DFT results

## Sn3Si5GeC3 [Cm, No. 8], +1.5% (001) biaxial strain
r²SCAN results
volume: 18.7 Å³/atom

## Lu2SiSe [R-3m, No. 166]
PET-OMAD-S (machine-learned potential) results
volume: 22.2 Å³/atom

## Ti5Cr [Cmmm, No. 65]
PET-OMat-S (machine-learned potential) results
volume: 16.2 Å³/atom

## Ga2InNSb2 [Imm2, No. 44]
PET-MAD-S 1.6 (machine-learned potential) results
volume: 23.5 Å³/atom

## Na2ThSb2 [P-3m1, No. 164]
PBEsol results
volume: 30.9 Å³/atom

## BaCaAs2 [P-6m2]
vdW-DF3-opt1 results
volume: 30.6 Å³/atom

## GeSi6C [R3m]
LDA results
volume: 17.5 Å³/atom

## GaAl3N3As [Pm], +0.8% uniaxial strain along [100]
MS-PBEl results
volume: 13.4 Å³/atom